DFT results

Ag2SSiTe3Zn in P1 by TASK → electron effective mass m* 0.20 m0
B2Mn in Pmmn by PBEsol+SOC → magnetic moment per atom 0.11 μB per atom; vs experiment: B2Mn (AlB2 type, P6/mmm): saturation moment per atom 0.0833 μB (bulk magnetic measurements)
Se6TaTiZr in P3m1 by SCAN → theoretical band gap 0.00 eV
Ga2P2Sr in P6_3/mmc by PBEsol → Voigt–Reuss–Hill shear modulus 46.47 GPa, Hill Young's modulus E_H 112.9 GPa, elastic modulus C11 129.6 GPa, elastic modulus C12 37.46 GPa, elastic modulus C13 33.78 GPa, elastic modulus C33 124.8 GPa
NaAc2OsSe6 in Fm-3m by SevenNet-0 (machine-learned potential) → heat of formation -0.90 eV atom⁻¹
Nb2ReTe8W in Pmm2 by PBEsol (remark: doubtful: it includes the strain energy of another functional's geometry) → heat of formation -0.12 eV atom⁻¹
AlMo4TiW2 in R3m by PET-OMat-S (machine-learned potential) → V/N 15.7 A^3/atom
AlB2Ni2 in Cmmm by r2SCAN → DOS within ~0.2 eV of E_F 0.231 states/eV per atom
NbS2Se2Sn in P-3m1, (0001) in-plane biaxial strain of +0.5% by vdW-DF-cx → theoretical band gap 0.00 eV
Sc3Mn2PtGe3 in Amm2, spins ferromagnetic by vdW-DF2 → magnetic moment per atom 0.53 μB per atom
HgS2V in Pmc2_1, non-spin-polarized by rVV10 → DOS within ~0.4 eV of E_F 0.612 states/eV per atom, ΔE with respect to the FM-initialized state 7.20 meV per V atom
RbAlSe2O8 in P-3m1, at 16 GPa by PBEsol+D3 → electron effective mass m* 0.51 m0
SrLuF5 in Immm by PET-MAD-S 1.6 (machine-learned potential) (remark: without LO-TO splitting) → highest Γ-point phonon frequency 511 1/cm
CoIrMnSn in F-43m by WC → DOS within ~0.2 eV of E_F 0.270 states/eV per atom, ⟨v_F⟩ 6.078 10⁵ m/s, DOS spin polarization near E_F 89.60 %, highest spin moment of any atom 3.405 μB
Fe5MnPt2 in I4/mmm by LDA → magnetic moment per atom 1.99 μB per atom
Hf2S5SeSn in P3m1, (0001) in-plane biaxial strain of +3% by TASK → harmonic average of the effective mass of holes over crystal directions 0.409 m0
Mn5Ni in Amm2 by r2SCAN-L (remark: doubtful: it includes the strain energy of another functional's geometry) → heat of formation 0.11 eV atom⁻¹
Fe4MnNiPt2 in P2/m, Pmmm configuration by PBEsol (remark: doubtful: it relaxed to a cell whose proportions differ from the given one's by over 8%) → magnetic moment per atom 1.03 μB per atom
F6NiSn2 in P-3, ferromagnetically ordered by rVV10 → magnetic moment per atom 0.22 μB per atom
NbAu in Pnma by PBEsol → bulk elastic modulus 199 GPa
CCa2IrZn in P4/mmm by r2SCAN → DOS within ~0.2 eV of E_F 0.425 states/eV per atom
C8MoNb4Si3 in P3m1 by PBEsol → mass per unit volume 5.421 g/cm^3, ⟨d_NN⟩ 1.974 Å, lattice parameter a 3.202 Å, c lattice constant 22.35 Å, average nearest-neighbor distance at the 4-coordinate Nb site 2.063 Å
wurtz-stannite Ag2GeHgS4 in Pmn2_1 by MACE-MPA-0 (machine-learned potential) → Voigt–Reuss–Hill shear modulus 14.19 GPa, Hill Young's modulus E_H 38.92 GPa, Poisson's ratio (Hill) 0.371, polycrystalline P-wave velocity 3.597 km/s, transverse elastic wave velocity in the polycrystal 1.629 km/s, Debye temperature derived from elastic moduli 189.7 K
HgPb4Te5 in I4/mmm, (001) in-plane biaxial strain of +1% by GFN1-xTB (tight binding) → V/N 30.3 A^3/atom
Cl6FeKLa in P312 by SevenNet-l3i5 (machine-learned potential) → Voigt–Reuss–Hill shear modulus 4.71 GPa, Hill Young's modulus E_H 12.76 GPa, elastic modulus C11 26.92 GPa, elastic modulus C12 17.05 GPa, elastic modulus C13 9.40 GPa, elastic modulus C33 15.23 GPa
AsLiRb5Sb in R3m by PBEsol → heat of formation -0.36 eV atom⁻¹
O8SnTi3 in P2, +1.5% strain applied along the [100] axis by GFN1-xTB (tight binding) → V/N 9.1 A^3/atom
CGeO4 in I-4 by PBEsol → lowest ω_opt(Γ) (< 0 if imaginary) 197.8 1/cm, mean electronic dielectric constant ε_∞ 3.110, n_avg (long-wavelength limit, mean over directions) 1.764, birefringence (n_e − n_o) 0.009
As3N5 in C2/c by vdW-DF2 → electron effective mass m* 0.33 m0
AgAl5Cu4 in P4/mmm, -1.2% strain applied along the [110] axis by PET-OMAD-S (machine-learned potential) → V/N 13.6 A^3/atom
BaCd2Se4Tl2 in C2/m, same cell size and shape as Cs2BaCd2Se4 by vdW-DF-cx → theoretical band gap 1.67 eV
AuSi2 in Pbca by r2SCAN → maximum distance from Au to its first-shell neighbors 2.558 Å